{"compound": "TaNi2", "space_group": "Cmmm", "system": "on the lattice of TaRh2", "method": "r2SCAN", "remark": "without LO-TO splitting", "highest optical phonon frequency at Γ [1/cm]": 149}
{"compound": "Hf2SnSe6", "space_group": "P-3m1", "system": "+1% biaxial strain in the (0001) plane", "method": "HSE06+D3", "remark": "without LO-TO splitting", "highest optical phonon frequency at Γ [1/cm]": 268}
{"compound": "SrAgAuGe2", "space_group": "I-4m2", "method": "PBEsol", "remark": "without LO-TO splitting", "highest optical phonon frequency at Γ [1/cm]": 221}
{"compound": "Ga2Al2As3Sb", "space_group": "Cmm2", "system": "+1% uniaxial strain along [010]", "method": "GFN1-xTB (tight binding)", "remark": "without LO-TO splitting", "highest optical phonon frequency at Γ [1/cm]": 333}